Simulation summary

Cd₃STe₂ (space group Imm2, orthorhombic) by hybrid DFT (HSE06) -> theoretical direct band gap 1.373 eV
CsUCuSe3 (space group Cmcm) by DFT (LDA) -> net magnetization 0.33 μB per atom
magnesium cadmium zinc sulfide Mg₄CdZnS₆ (space group P2/m, monoclinic), at p = 8 GPa by hybrid DFT (HSE06) -> theoretical direct band gap 2.903 eV, directional harmonic mean hole mass ⟨1/mh*⟩⁻¹ 0.700 m_e
Co-Ga-Al compound Co₃GaAl₂ (space group P4/mmm, tetragonal) by WC -> near-Fermi-level density of states (DOS, window half-width ≈ 0.4 eV) 0.546 states/eV per atom
MgCu2F8 (space group I422) by B3PW91 -> theoretical E_gap 3.65 eV
MnBr₂Cl (space group Ama2, orthorhombic) by hybrid DFT (HSE06) -> net magnetization 1.00 μB per atom
Ag5Pd3Al (space group Imm2), +2.4% biaxial strain in the (010) plane by DFT (r2SCAN) -> volume per atom 16.5 Å³/atom
CsCdAs₃O₆ (space group R3, rhombohedral) by DFT-PBEsol -> C33 75.81 GPa, C44 12.44 GPa, Poisson's ratio (Hill) 0.303, longitudinal wave speed cL in a polycrystal 3.089 km s⁻¹, transverse sound velocity vt of the polycrystalline aggregate 1.642 km s⁻¹, Debye temperature from elastic constants 201.6 K
NbCo3Al2 (space group P4/mmm) by DFT (r2SCAN) -> lowest optical phonon frequency at Γ (imaginary shown as negative) 139.1 cm^-1
hafnium tantalum selenide Hf₃TaSe₈ (space group R3̄m, rhombohedral) by r²SCAN+D3(BJ) -> formation energy -1.37 eV/atom
Fe-Ag-Cu compound FeAgCu₂ (space group I4̄m2, tetragonal) by DFT (LDA) -> lowest optical phonon frequency at Γ (imaginary shown as negative) 147.2 cm^-1
RbZnCO₃F (space group P6̄m2, hexagonal) by DFT (r2SCAN) -> theoretical E_gap 1.68 eV